Calculated properties

When a surface Hf atom (bonded to 4 F and 4 O; 2.2 Å below the adsorbate-free surface's top heavy atom) beside intact adsorbed trisilylamine on fluorinated monoclinic HfO2(-111), with 18.3 F per nm² (coverage 0.76 per nm²) is calculated with r2SCAN on r2SCAN+rVV10 geometries (remark: the surface is metastable, as it has a lower form; a bond of the surface opens), the Bader charge of Hf (ground state) is 2.73 e and the Bader charge of Hf (with the core hole, counting its charge) is 2.92 e.